r2SCAN+rVV10 run on hydrogenated amorphous SiCN with 21 atomic percent hydrogen (simulated as Si46N32C26H28), one Kr atom, one cell's bottleneck, 6 Si/3 C/3 N ring, center 0.7 Å from nearest pristine-glass atom, min. contact 2.34 Å (Kr–H) (remark: the glass is a bond-switching model; bonds of the glass change) finished: length of the hop over the barrier = 4.7 Å, largest net move of an atom of the glass in the hop over the barrier = 1.3 Å, barrier of that single hop from its shallower side (at coarser settings) = 2.61 eV, barrier of that single hop from its deeper side (at coarser settings) = 2.93 eV
r2SCAN+rVV10 run on BPSG with an atomic ratio B:P:Si = 3:2:14 (modeled as Si28B6P4O75), one HF molecule, one amorphous cell, at the diffusion path's bottleneck, nearest atom 2.22 Å from its center in the gas-free matrix, minimum penetrant–matrix distance H–O 2.35 Å (remark: the glass is a bond-switching model; for the intact gas, which may also react with the glass) finished: length of the hop over the barrier = 0.8 Å, largest net move of an atom of the glass in the hop over the barrier = 0.3 Å, barrier of that single hop from its shallower side (at coarser settings) = 0.07 eV, barrier of that single hop from its deeper side (at coarser settings) = 0.11 eV
r2SCAN+rVV10 run on densified non-crystalline SiO2, one He atom, at the bottleneck of one simulation cell, within a ring of 10 Si and 10 O, centered 1.9 Å from the nearest atom of the unperturbed glass, shortest contact He···O 2.16 Å (remark: the glass is a bond-switching model) finished: length of the hop over the barrier = 3.2 Å, largest net move of an atom of the glass in the hop over the barrier = 0.1 Å, barrier of that single hop from its shallower side (at coarser settings) = 0.27 eV, barrier of that single hop from its deeper side (at coarser settings) = 0.34 eV
r2SCAN+rVV10 run on methylated silica glass (SiCOH) with three Si atoms per methyl group (simulation cell Si30C10O55H30), one CO2 molecule, at the bottleneck of one simulation cell, in a ring of 11 Si and 11 O, centered 1.64 Å from the nearest atom of the unperturbed glass, shortest contact O–H 2.38 Å (remark: the glass is a bond-switching model) finished: length of the hop over the barrier = 5.5 Å, largest net move of an atom of the glass in the hop over the barrier = 0.6 Å, barrier of that single hop from its shallower side (at coarser settings) = 0.53 eV, barrier of that single hop from its deeper side (at coarser settings) = 0.55 eV
r2SCAN+rVV10 run on a-Al2O3, one Ne atom, one cell's bottleneck, 5 Al/5 O ring, center 1.81 Å from nearest undisplaced glass atom, min. contact Ne–Al 2.17 Å (remark: a learned potential made the glass; bonds of the glass change) finished: length of the hop over the barrier = 5.1 Å, largest net move of an atom of the glass in the hop over the barrier = 1.0 Å, barrier of that single hop from its shallower side (at coarser settings) = 1.71 eV, barrier of that single hop from its deeper side (at coarser settings) = 3.16 eV
r2SCAN+rVV10 run on amorphous Zr2Al2O7, one He atom, at one cell's bottleneck, in a ring of 2 Al, 2 Zr and 4 O atoms, centred 1.61 Å from the nearest atom of the undisturbed glass, closest contact He to O 2.04 Å (remark: a learned potential made the glass; bonds of the glass change) finished: length of the hop over the barrier = 2.3 Å, largest net move of an atom of the glass in the hop over the barrier = 0.9 Å, barrier of that single hop from its shallower side (at coarser settings) = 0.22 eV, barrier of that single hop from its deeper side (at coarser settings) = 0.64 eV
r2SCAN+rVV10 run on trigonally bonded (sp²) a-BN, one He atom, at the bottleneck of one simulation cell, within a ring of 6 B and 6 N, centered 1.81 Å from the nearest atom of the unperturbed glass, shortest contact He···N 2.02 Å (remark: the glass is a bond-switching model) finished: length of the hop over the barrier = 5.2 Å, largest net move of an atom of the glass in the hop over the barrier = 0.1 Å, barrier of that single hop from its shallower side (at coarser settings) = 1.33 eV, barrier of that single hop from its deeper side (at coarser settings) = 1.61 eV
r2SCAN+rVV10 run on FSG (SiOF) with 7 at.% F (modeled as Si36F8O68), one Kr atom, at the bottleneck of one simulation cell, within a ring of 11 Si and 11 O, centered 2.11 Å from the nearest atom of the unperturbed glass, shortest contact Kr···O 2.88 Å (remark: the glass is a bond-switching model) finished: length of the hop over the barrier = 8.8 Å, largest net move of an atom of the glass in the hop over the barrier = 0.8 Å, barrier of that single hop from its shallower side (at coarser settings) = 1.05 eV, barrier of that single hop from its deeper side (at coarser settings) = 1.23 eV
r2SCAN+rVV10 run on hydrogenated amorphous carbon with 36 atomic percent hydrogen (simulated as C96H54), one CH4 molecule, at the bottleneck of one simulation cell, centered 1.8 Å from the nearest atom of the unperturbed glass, shortest guest–host contact H···H 1.66 Å (remark: the glass is a bond-switching model; a lower path may be missing) finished: length of the hop over the barrier = 4.5 Å, largest net move of an atom of the glass in the hop over the barrier = 0.6 Å, barrier of that single hop from its shallower side (at coarser settings) = 1.33 eV, barrier of that single hop from its deeper side (at coarser settings) = 1.38 eV
r2SCAN+rVV10 run on a-TiO2, one H2 molecule, at the bottleneck of one simulation cell, within a ring of 4 Ti and 4 O, centered 1.83 Å from the nearest atom of the unperturbed glass, shortest contact H···O 1.91 Å (remark: a learned potential made the glass; for the intact gas, which may also react with the glass) finished: length of the hop over the barrier = 4.8 Å, largest net move of an atom of the glass in the hop over the barrier = 0.6 Å, barrier of that single hop from its shallower side (at coarser settings) = 0.78 eV, barrier of that single hop from its deeper side (at coarser settings) = 1.03 eV
r2SCAN+rVV10 run on amorphous SiBCN network in which 8% of the atoms are hydrogen (simulation cell Si28B24N54C8H10), one Ne atom, one amorphous cell, at its Si4B3N7 ring bottleneck, nearest atom 1.85 Å from the center in the gas-free matrix, minimum penetrant–matrix distance Ne–N 2.25 Å (remark: the glass is a bond-switching model) finished: length of the hop over the barrier = 6.1 Å, largest net move of an atom of the glass in the hop over the barrier = 0.3 Å, barrier of that single hop from its shallower side (at coarser settings) = 1.27 eV, barrier of that single hop from its deeper side (at coarser settings) = 1.37 eV
r2SCAN+rVV10 run on low-k organosilicate glass (SiCOH) with a 2:3 CH3:Si ratio (Si27C18O45H54 supercell), one CH4 molecule, at the bottleneck of one simulation cell, centered 2.17 Å from the nearest atom of the unperturbed glass, shortest guest–host contact H···H 2.23 Å (remark: the glass is a bond-switching model) finished: length of the hop over the barrier = 5.6 Å, largest net move of an atom of the glass in the hop over the barrier = 1.3 Å, barrier of that single hop from its shallower side (at coarser settings) = 0.26 eV, barrier of that single hop from its deeper side (at coarser settings) = 0.40 eV
r2SCAN+rVV10 run on amorphous SiOCN with 11% H (modelled as Si40O40N18C10H14), one N2 molecule, at one cell's bottleneck, in a ring of 11 Si, 2 C, 2 N and 7 O atoms, centred 2.24 Å from the nearest atom of the undisturbed glass, closest contact N to H 2.41 Å (remark: the glass is a bond-switching model; for the intact gas, which may also react with the glass) finished: length of the hop over the barrier = 7.7 Å, largest net move of an atom of the glass in the hop over the barrier = 0.1 Å, barrier of that single hop from its shallower side (at coarser settings) = 0.42 eV, barrier of that single hop from its deeper side (at coarser settings) = 0.48 eV
r2SCAN+rVV10 run on a-Ta2O5, one H2O molecule, at the bottleneck of one simulation cell, within a ring of 6 Ta and 6 O, centered 2.34 Å from the nearest atom of the unperturbed glass, shortest contact H···O 1.69 Å (remark: a learned potential made the glass; for the intact gas, which may also react with the glass) finished: length of the hop over the barrier = 2.6 Å, largest net move of an atom of the glass in the hop over the barrier = 0.4 Å, barrier of that single hop from its shallower side (at coarser settings) = 0.58 eV, barrier of that single hop from its deeper side (at coarser settings) = 0.62 eV
r2SCAN+rVV10 run on amorphous SiO2 (OH/Si = 1/6, modeled as Si36O75H6), one He atom, bottleneck in one glass cell, ring composition 7 Si + 7 O, center-to-nearest-atom distance 1.98 Å in the unperturbed host, shortest contact r(He···H) = 2.07 Å (remark: the glass is a bond-switching model) finished: length of the hop over the barrier = 5.9 Å, largest net move of an atom of the glass in the hop over the barrier = 0.1 Å, barrier of that single hop from its shallower side (at coarser settings) = 0.29 eV, barrier of that single hop from its deeper side (at coarser settings) = 0.32 eV
r2SCAN+rVV10 run on organosilicate glass (SiCOH) with 25% of its bridges as Si-CH2-Si (Si32C16O48H32 model), one H2O molecule, bottleneck of one supercell, Si9C3O6 ring, centered 0.74 Å from the nearest atom of the pristine host, shortest guest–host distance 1.85 Å for H···H (remark: the glass is a bond-switching model) finished: length of the hop over the barrier = 6.2 Å, largest net move of an atom of the glass in the hop over the barrier = 0.3 Å, barrier of that single hop from its shallower side (at coarser settings) = 0.80 eV, barrier of that single hop from its deeper side (at coarser settings) = 0.88 eV
r2SCAN+rVV10 run on amorphous Si4O5N2, one CO2 molecule, at one cell's bottleneck, in a ring of 8 Si, 3 N and 5 O atoms, centred 1.88 Å from the nearest atom of the undisturbed glass, closest contact C to O 2.39 Å (remark: a learned potential made the glass; for the intact gas, which may also react with the glass) finished: length of the hop over the barrier = 4.2 Å, largest net move of an atom of the glass in the hop over the barrier = 0.6 Å, barrier of that single hop from its shallower side (at coarser settings) = 0.32 eV, barrier of that single hop from its deeper side (at coarser settings) = 1.16 eV
r2SCAN+rVV10 run on a-ZrO2, one Ar atom, at the bottleneck of one simulation cell, within a ring of 5 Zr and 5 O, centered 1.39 Å from the nearest atom of the unperturbed glass, shortest contact Ar···O 2.55 Å (remark: a learned potential made the glass; bonds of the glass change; a lower path may be missing) finished: length of the hop over the barrier = 2.2 Å, largest net move of an atom of the glass in the hop over the barrier = 2.3 Å, barrier of that single hop from its shallower side (at coarser settings) = 1.52 eV, barrier of that single hop from its deeper side (at coarser settings) = 1.62 eV
r2SCAN+rVV10 run on a-AlN, one Ar atom, one cell's bottleneck, 6 Al/6 N ring, center 1.91 Å from nearest undisplaced glass atom, min. contact Ar–Al 2.25 Å (remark: a learned potential made the glass; bonds of the glass change; a lower path may be missing) finished: length of the hop over the barrier = 4.8 Å, largest net move of an atom of the glass in the hop over the barrier = 0.4 Å, barrier of that single hop from its shallower side (at coarser settings) = 0.66 eV, barrier of that single hop from its deeper side (at coarser settings) = 3.20 eV
r2SCAN+rVV10 run on hydrogenated amorphous silicon carbonitride (SiCN:H) with 39% H (modelled as Si36N22C28H54), one CH4 molecule, at one cell's bottleneck, in a ring of 12 Si, 5 C and 7 N atoms, centred 1.4 Å from the nearest atom of the undisturbed glass, closest contact H to H 1.85 Å (remark: the glass is a bond-switching model) finished: length of the hop over the barrier = 7.5 Å, largest net move of an atom of the glass in the hop over the barrier = 0.4 Å, barrier of that single hop from its shallower side (at coarser settings) = 1.95 eV, barrier of that single hop from its deeper side (at coarser settings) = 2.18 eV
r2SCAN+rVV10 run on a-Si3N4, one Ne atom, at the bottleneck of one simulation cell, within a ring of 5 Si and 5 N, centered 2.01 Å from the nearest atom of the unperturbed glass, shortest contact Ne···N 2.23 Å (remark: a learned potential made the glass) finished: length of the hop over the barrier = 3.7 Å, largest net move of an atom of the glass in the hop over the barrier = 0.2 Å, barrier of that single hop from its shallower side (at coarser settings) = 0.83 eV, barrier of that single hop from its deeper side (at coarser settings) = 2.26 eV
r2SCAN+rVV10 run on H-free a-SiO_xC_y with 9 at.% C (cell composition Si42C10O64), one Kr atom, one amorphous cell, at its Si12C1O11 ring bottleneck, nearest atom 2.78 Å from the center in the gas-free matrix, minimum penetrant–matrix distance Kr–O 2.90 Å (remark: the glass is a bond-switching model) finished: length of the hop over the barrier = 6.2 Å, largest net move of an atom of the glass in the hop over the barrier = 0.0 Å, barrier of that single hop from its shallower side (at coarser settings) = 0.36 eV, barrier of that single hop from its deeper side (at coarser settings) = 0.40 eV
r2SCAN+rVV10 run on a-GeS2, one Ar atom, one amorphous cell, at the diffusion path's bottleneck, nearest atom 2.48 Å from its center in the gas-free matrix, minimum penetrant–matrix distance Ar–S 3.02 Å (remark: a learned potential made the glass; the top is approximate, as no saddle converged) finished: length of the hop over the barrier = 5.9 Å, largest net move of an atom of the glass in the hop over the barrier = 0.7 Å, barrier of that single hop from its shallower side (at coarser settings) = 0.16 eV, barrier of that single hop from its deeper side (at coarser settings) = 0.66 eV
r2SCAN+rVV10 run on amorphous HfO2, one Kr atom, at one cell's bottleneck, in a ring of 6 Hf and 6 O atoms, centred 0.51 Å from the nearest atom of the undisturbed glass, closest contact Kr to Hf 2.55 Å (remark: a learned potential made the glass; bonds of the glass change; one of the path's saddles is unconfirmed, so the barrier may be too low; a lower path may be missing) finished: length of the hop over the barrier = 1.8 Å, largest net move of an atom of the glass in the hop over the barrier = 2.8 Å, barrier of that single hop from its shallower side (at coarser settings) = 1.91 eV, barrier of that single hop from its deeper side (at coarser settings) = 2.18 eV
r2SCAN+rVV10 run on Si40C44H60 model of a-SiC:H at 42 at% H, one Ne atom, bottleneck in one glass cell, ring composition 12 Si + 12 C, center-to-nearest-atom distance 1.52 Å in the unperturbed host, shortest contact r(Ne···H) = 1.95 Å (remark: the glass is a bond-switching model) finished: length of the hop over the barrier = 4.4 Å, largest net move of an atom of the glass in the hop over the barrier = 0.3 Å, barrier of that single hop from its shallower side (at coarser settings) = 0.76 eV, barrier of that single hop from its deeper side (at coarser settings) = 1.02 eV
r2SCAN+rVV10 run on PSG with a 1:8 P:Si atomic ratio (modeled as Si32P4O74), one HF molecule, one amorphous cell, at its Si8P1O9 ring bottleneck, nearest atom 2.24 Å from the center in the gas-free matrix, minimum penetrant–matrix distance H–O 1.51 Å (remark: the glass is a bond-switching model) finished: length of the hop over the barrier = 5.3 Å, largest net move of an atom of the glass in the hop over the barrier = 0.2 Å, barrier of that single hop from its shallower side (at coarser settings) = 0.34 eV, barrier of that single hop from its deeper side (at coarser settings) = 0.61 eV
r2SCAN+rVV10 run on a-SiN:H ([H] = 20 at.%, cell composition Si44N62H26), one Ne atom, bottleneck in one glass cell, ring composition 6 Si + 6 N, center-to-nearest-atom distance 1.18 Å in the unperturbed host, shortest contact r(Ne···H) = 1.85 Å (remark: the glass is a bond-switching model) finished: length of the hop over the barrier = 5.1 Å, largest net move of an atom of the glass in the hop over the barrier = 0.4 Å, barrier of that single hop from its shallower side (at coarser settings) = 1.22 eV, barrier of that single hop from its deeper side (at coarser settings) = 1.91 eV
r2SCAN+rVV10 run on hydrogenated amorphous silicon (a-Si:H) containing 10% hydrogen (H12Si108 supercell), one H2O molecule, one cell's bottleneck, ring atoms: 10 Si, center to nearest atom of undisturbed glass: 1.96 Å, shortest contact: O–Si 1.94 Å (remark: a learned potential made the glass; bonds of the glass change; for the intact gas, which may also react with the glass; the gas is partly an ion, which semilocal DFT favours; a lower path may be missing) finished: length of the hop over the barrier = 2.9 Å, largest net move of an atom of the glass in the hop over the barrier = 1.6 Å, barrier of that single hop from its shallower side (at coarser settings) = 1.06 eV, barrier of that single hop from its deeper side (at coarser settings) = 1.41 eV